Within ωB97X-D3(BJ), the product complex of the gas-phase reaction HfCp2Cl2 + Si(OH)(NH2)3 → Hf(OSi(NH2)3)CpCl2 + CpH (singlet; second reactant: a molecular model of a silanol on nitride; surface modeled: silicon nitride) is found to have a Hf-C internuclear distance for the bond broken in going from reactants to products of 3.71 Å, a Hf-C Mayer bond order (bond broken by the reaction) of 0.05, a H-O internuclear distance for the bond broken in going from reactants to products of 3.05 Å, a H-O Mayer bond order (bond broken by the reaction) of 0.00, a distance between the Hf and O atoms that become bonded in the reaction of 2.02 Å and a Mayer bond index of the Hf-O bond that the reaction creates of 0.90.
Within ωB97M-V//r²SCAN+rVV10, AlMe3 adsorbed on bare zinc-blende ZnS(110) (molecularly adsorbed at 0.82 per nm²) (remark: the same calculation in r2SCAN+rVV10 missed its lab check; counts from the monomer, though the vapour can be largely dimers) is found to have an adsorbate binding energy E_b (more negative = stronger binding) of -1.16 eV.
an adlayer of MoCp on Mo(110) (slab area 1.75 × 10⁻¹⁴ cm² per cell) was studied in r²SCAN+rVV10//rev-vdW-DF2 (remark: not checked against measurements; lies above a mixture of thinner and denser layers in rev-vdW-DF2), where its adsorbate formation energy averaged over the layer, 1.1 nm⁻², with chemical potentials set by Mo(s), CH₄(g) and H₂(g) equals 5.03 eV and its adsorbate formation energy averaged over the layer, 2.3 nm⁻², with chemical potentials set by Mo(s), CH₄(g) and H₂(g) equals 5.07 eV.
Within DFT (r2SCAN), an O atom (neighbours Ga at 2.02 Å (which has 5 O), In at 2.17 Å (5 O), In at 2.19 Å (6 O), Ga at 2.27 Å (4 O); 2.37 Å from the defect) at an O vacancy (charge 0; the missing O was bonded to 3 In and 1 Ga; nearest metals Ga at 1.8 Å, In at 1.8 Å, In at 2.2 Å, In at 2.5 Å and Ga at 3.3 Å) in amorphous In-Ga-O with In:Ga = 1:1 (remark: not checked against measurements; a learned potential made the glass; with the core hole its sign may differ) is found to have an O 1s binding energy shift in the initial-state approximation, relative to the O mean in the pristine film of 0.39 eV and an initial-state chemical shift of the O 1s XPS binding energy from the same atom's defect-free value of 0.57 eV.
Within DFT (r2SCAN), an In atom (bonded to 5 O at 2.01 to 2.27 Å) in InGaZnO₄ in a low-density amorphous state at 5.53 g/cm³ (quenched, defect-free, sample ID 5) (remark: such values missed their lab check, which had only other elements; a learned potential made the glass) is found to have a ¹¹⁵In nuclear quadrupole coupling constant (C_Q) of -254 MHz and a η_Q of 0.88.
Within hybrid DFT (HSE06), an O self-interstitial in beta-Ga₂O₃ (ground-state configuration in each charge state) (remark: not checked against measurements) is found to have a (0/-2) charge transition level above the VBM at -1.5% hydrostatic volume change of 3.309 eV, a (0/-2) charge transition level above the VBM at +1.5% hydrostatic volume change of 3.291 eV, a (0/-2) charge transition level above the VBM at -1% strain under uniaxial stress along [100] of 3.253 eV and a (0/-2) charge transition level above the VBM at +1% strain under uniaxial stress along [100] of 3.348 eV.
The reaction Ru(dmbd)(CO)3 → Ru(dmbd)(CO)2* + CO* (Ru(dmbd)(CO)3 = tricarbonyl(2,3-dimethylbutadiene)ruthenium) on bare W(110) slab (1.13 nm² surface unit cell, gas-phase pressure of 10 Pa) was studied in transition-state theory on rev-vdW-DF2//r²SCAN+rVV10 (remark: this method missed its lab check on sticking probabilities; the product can fall back, so it assumes a further step that takes 1 s), where its log10 of net reaction events per site per second at 150 °C, disregarding competing reactions equals -1.2, its log10 of net reaction events per site per second at 250 °C, disregarding competing reactions equals -0.8, its log10 of net reaction events per site per second at 350 °C, disregarding competing reactions equals -0.4 and its log10 of net reaction events per site per second at 450 °C, disregarding competing reactions equals -0.2.
Within ωB97M(2)//PBE0-D3(BJ), the gas-phase reaction Si(NHMe)4 → Si(NHMe)3 + NHMe (remark: not checked against measurements) is found to have an enthalpy of bond dissociation at 298 K of 451.0 kJ/mol.
the gas-phase dissociative ionization e⁻ + tBuCOOH → tBu + HOCO⁺ + 2 e⁻ (parent molecule: pivalic acid) was studied in B2GP-PLYP-D3(BJ)//ωB97X-D3(BJ) (remark: this method's mean absolute error is over its lab check's limit), where its thermochemical onset at 0 K equals 11.74 eV.
Within hybrid DFT (HSE06), tetragonal (P42/nmc) ZrO2 with La on 12.5% of the cation sites, Si on 6.25% of the cation sites and compensating vacancies on 3.12% of the O sites (stress-free, one quasi-random Zr26La4Si2O62 cell) (remark: the same calculation in r2SCAN+rVV10 missed its lab check; the tetragonal cell is distorted, and is tetragonal only on average) is found to have a direction-averaged clamped-strain static permittivity of 28.4, an ε_min^S (static, smallest principal value) of 26.8, an intermediate principal static κ at fixed strain of 28.1 and a highest principal static relative permittivity at constant strain of 30.3.
the reaction Al(acac)Cl* → AlCl* + acac* on Al/Ni-terminated NiAl(110) (acac: acetylacetonate) was studied in r²SCAN+rVV10//rev-vdW-DF2 (remark: this method puts whole depositions too far uphill), where its energy of reaction with all species adsorbed separately equals 1.10 eV.
Within r²SCAN+rVV10, AsH2(tBu) adsorbed on α-cristobalite SiO2(101) with 4.9 single silanols per nm² (coverage 0.61 per nm², intact) is found to have a nearest nonbonded approach of adsorbate As to surface H of 2.46 Å.
Within LAK + Boltzmann transport with a constant mean free path, Ca₅Pd₆Ge₆ (space group Im-3m) (r2SCAN-optimized geometry) (remark: not checked against measurements) is found to have an orbital contribution to the transverse MR ratio (3-axis avg., B·λ = 100 T·nm) of 2.6 %, an orbital contribution to the transverse MR ratio (3-axis avg., B·λ = 1000 T·nm) of 59 %, an orbital magnetoresistance with field parallel to current (average of three axes, B times mean free path = 100 T nm) of 1.3 % and an orbital magnetoresistance with field parallel to current (average of three axes, B times mean free path = 1000 T nm) of 14 %.
Si₂Cl₆ on the hydroxylated (-111) facet of monoclinic-phase HfO₂ bearing both terminal (2.3 nm⁻²) and bridging (2.3 nm⁻²) OH (coverage 0.76 per nm², reacted: split into Si2Cl5 (on Hf and O) and Cl (on Hf), 1 Si-Cl bond opened) was studied in HSE06-D3//r²SCAN+rVV10 (remark: not checked against measurements; other products may be lower), where its E_ads for reactive adsorption from the gas phase (negative if exothermic) equals -3.30 eV.
Within optB86b-vdW on r²SCAN geometries, Pt migration by the vacancy mechanism in WSi2 (space group I4/mmm) (on W's site, paired with a vacancy of W) (remark: the same calculation in r2SCAN missed its lab check; may not be converged with the cell's size; an upper bound) is found to have a diffusion activation energy at constant vacancy concentration of 5.88 eV.
Ru single atom + V_S(top) in free-standing 1T-PtS₂ monolayer was studied in HSE06+rVV10 on r²SCAN+rVV10 geometries (remark: not checked against measurements; from below, a trap on the path costs more to leave; assumes that the spin changes freely), where its crossing barrier from the upper face to the lower face, with the landed adatom as initial state equals 2.65 eV and its penetration barrier from below, relative to the landing site equals 1.64 eV.
Cd3In (space group Pm-3m) (r2SCAN structure) was studied in hybrid DFT (HSE06) (remark: the lattice has imaginary phonons at 295 K in one or more functionals), where its average Fermi velocity equals 17.1 ×10⁵ m/s.
Within r²SCAN-D4//ωB97X-D3(BJ), the gas-phase dissociation TiCl2(NEt2) → TiCl(NEt2) + Cl (remark: not checked against measurements) is found to have a bond cleavage energy at 0 K of 4.91 eV.
polar orthorhombic (Pca21) Hf0.5Zr0.5O2 with Ce on 6.25% of the cation sites ((111) film at -3% biaxial strain, one quasi-random Hf15Zr15Ce2O64 cell, uniform polarization reversal with oxygen crossing the cation planes, through Pbcm) was studied in DFT (LDA) (remark: not checked against measurements), where its transition-state energy for polarization switching, relative to the initial polar state equals 113.8 meV per formula unit, its energy of the polarization-reversed state with respect to the starting state, for a fixed dopant arrangement equals 9.5 meV per formula unit and its half of the polarisation reversal 2P_s along the c-axis equals 66.3 μC/cm2.
Within r²SCAN on HSE06 geometries, the vacancy-O pair (V_C–O_C) in 4H-SiC (4H polytype, charge -1, spin 1/2, on the hexagonal site of C and the quasi-cubic site of C, about Cs symmetry, nucleus: C with 4 Si at 1.88 to 1.97 Å, 4.01 Å from the atom with the most spin, mean of 2 alike) (remark: in a test radical the isotropic part was over 25% off the all-electron value) is found to have an isotropic ¹³C hyperfine coupling constant of 40.7 MHz and an axial component b of the carbon-13 hyperfine tensor (A∥ = a + 2b) of 2.62 MHz.
Within transition-state theory with Eckart tunneling on PBE0-D3(BJ)//ωB97X-D3(BJ), the gas-phase protolysis Co(CH2CHCH2)(CO)3 + HCOOH → Co(HCOO)(CO)3 + CH3CHCH2 (remark: the same calculation in ωB97M-V missed its lab check on rates; needs a change of spin, so may be far slower) is found to have a triplet-channel log₁₀[k_∞(100 °C)/(cm³ molecule⁻¹ s⁻¹)] of -23.9, a triplet-channel log₁₀[k_∞(200 °C)/(cm³ molecule⁻¹ s⁻¹)] of -21.5, a triplet-channel log₁₀[k_∞(300 °C)/(cm³ molecule⁻¹ s⁻¹)] of -19.9 and a triplet-channel log₁₀[k_∞(400 °C)/(cm³ molecule⁻¹ s⁻¹)] of -18.8.
A surface Zr atom (bonded to 6 O, and to N of the adsorbate; 1.5 Å below the adsorbate-free surface's top heavy atom; one of 2 alike) beside the adsorbed product of the step O-H* + Hf(NEtMe)4 → O-Hf(NEtMe)3* + HNEtMe on hydroxylated monoclinic ZrO₂(-111) surface (4.5 bridging OH/nm²) (θ = 0.75 nm⁻²) was studied in r²SCAN ΔSCF on r²SCAN+rVV10 geometries (remark: its lab check passed, but had no case like this; the product may have lower forms; less sure for a transition metal in a compound), where its Zr 3d5/2 CLS relative to the substrate component equals -0.04 eV, its Zr 3d5/2 initial-state shift vs. the substrate line equals -0.01 eV and its final-state component of the Zr 3d5/2 CLS (referenced to the substrate line) equals -0.03 eV.
The reaction Ti(NMe2)4 → Ti(NMe2)3* + NMe2* (Ti(NMe2)4 = tetrakis(dimethylamido)titanium) on amorphous TiO₂ with 4.1 OH per 100 Å² of surface (1.46 nm² of surface per supercell) was studied in HSE06-D3(BJ)//r²SCAN+rVV10 (remark: not checked against measurements; one patch of a glass that a learned potential made), where its reaction energy to the adsorbed products relative to the separated reactants (annealed surface) equals -2.15 eV.
the gas-phase reaction ZnCl(NEt2) → ZnHCl + EtN=CHMe was studied in transition-state theory on ωB97M(2)//PBE0-D3(BJ) (remark: not checked against measurements), where its log10[k∞(200 °C)/s⁻¹] equals -6.6, its log10[k∞(300 °C)/s⁻¹] equals -3.1 and its log10[k∞(400 °C)/s⁻¹] equals -0.5.
the protonolysis reaction SiH(CH₃)₃(g) + CH₃OH(g) → Si(CH₃)₃(OCH₃)(g) + H₂(g) was studied in CCSD(T)//ωB97X-D3(BJ) (remark: the same calculation in ωB97M-V missed its lab check on activation energies), where its ΔH‡ (298 K, singlet path, vs. separated reactants) equals 144.6 kJ/mol.
Within rev-vdW-DF2, the dissociation of adsorbed HCOOH into adsorbed COOH and H on Rh(211) (remark: not checked against measurements) is found to have an energy of reaction with all species adsorbed separately of -0.56 eV.
Within r²SCAN+rVV10, the antipolar Pbca phase of HfO₂ with Ba substituted on 3.12% of the cation sites and 1.56% of the O sites vacant for charge compensation (in-plane lattice fixed to the polar phase's (001) plane at +1% biaxial strain, most stable orientation of this phase, one Hf₃₁BaO₆₃ special quasirandom structure) (remark: not checked against measurements) is found to have a shortest cell edge in the pseudocubic setting of 4.973 Å, an intermediate edge length of the pseudocubic cell of 5.069 Å and a longest edge of the pseudocubic cell of 5.305 Å.
H₂O* dissociation to OH* + H* on the TiN(100) surface exposing both N and Ti was studied in harmonic transition-state theory on RPBE//rev-vdW-DF2, where its decadic logarithm of the forward rate coefficient in s⁻¹ at 200 °C equals 8.3, its decadic logarithm of the forward rate coefficient in s⁻¹ at 300 °C equals 9.0, its decadic logarithm of the forward rate coefficient in s⁻¹ at 400 °C equals 9.4, its common logarithm of the rate constant of the back reaction in s⁻¹ per site, at 300 °C and unit coverages equals 6.3 and its log10 of the reaction probability per incident gas molecule at 300 °C equals -5.1.
Ti-doped polar orthorhombic HfO₂ (Pca2₁) with Ti on 6.25% of cation sites (Hf₃₀Ti₂O₆₄ SQS (one configuration), (001) film, in-plane strain 0% biaxial, single domain, long axis labelled 1, polarization axis labelled 3 with its sense taken from the fluorite parent) was studied in DFT-PBEsol (remark: not checked against measurements), where its elastic constant C11 equals 361 GPa, its elastic constant C22 equals 390 GPa, its elastic constant C33 equals 383 GPa, its elastic constant C23 equals 124 GPa, its elastic constant C13 equals 103 GPa and its elastic constant C12 equals 136 GPa.
Within PBEsol + Boltzmann transport with a constant mean free path, Sc₃Rh₅B₂ (space group P4/mbm) (r2SCAN-optimized geometry) (remark: the same calculation in r2SCAN missed its lab check; so anisotropic that a polycrystal's value can lie far from the mean) is found to have a 295 K Hall concentration (unsigned, from the mean Hall coefficient) of 0.643 ×10²² cm⁻³ and a Hall mobility at 295 K divided by the mean free path in nm of 5.71 cm²/(V s).
Within ωB97M-V without VV10//ωB97X-D3(BJ), gaseous SiMe3(NiPr2) (name: (diisopropylamino)trimethylsilane) is found to have a net dipole moment of 0.51 D.
Within r²SCAN ΔSCF on r²SCAN+rVV10 geometries, a surface Ta atom (bonded to 5 N, and to S of the adsorbate; 0.6 Å below the adsorbate-free surface's top heavy atom) beside reacted SF6 (split into F2S (on Ta) and 4 × F (on Ta)) on clean (100) facet of the cubic polymorph of TaN (distorted structure) (θ = 0.65 nm⁻²) (remark: its lab check passed, but had no case like this; the thin slab distorts; the surface is metastable, as it has a lower form; the slab is probably too thin, so it may be 0.4 eV off; its calibration, in a metal, may not carry over; other products may be lower) is found to have a Ta 4f7/2 binding energy (referenced to the Fermi level, calibrated to one measured line) of 23.68 eV.